Compound	Case	Method	Remark	Height of the nickel atom over the uppermost atoms of the pristine surface [angstrom]	Ni offset from the lattice site [angstrom]	Distance from the nickel atom to its nearest silicon neighbor [angstrom]	Distance from the nickel atom to its nearest titanium neighbor [angstrom]	Bader effective charge of Ni [e]	Largest atomic displacement in the host lattice [angstrom]
Ni on one Si site 5.1 Å below the Si-terminated C49-TiSi2(021) surface	axes labelled so that a < c < b	rev-vdW-DF2	the real surface would probably be partly covered by its own adatoms	-5.21	0.18	2.40	2.62	-0.55	0.16